crystal, space group, expt., method, result
BaF4Yb, I41/amd, -, DFT-HSE06, computed lowest direct bandgap 2.16 eV
TlHg3Cd3SnAs3Se12, R3, -, DFT-HSE06, computed lowest direct bandgap 2.50 eV
S4SiZn2, I-4, -, DFT-HSE06, computed lowest direct bandgap 3.97 eV
lead zirconate, P4/nmm, PbZrO3 (Pbam): density 8.3 g/cm³, DFT-HSE06, computed lowest direct bandgap 3.78 eV; crystallographic density Dx 7.64 g/cc; formation energy with respect to competing phases 102 meV per atom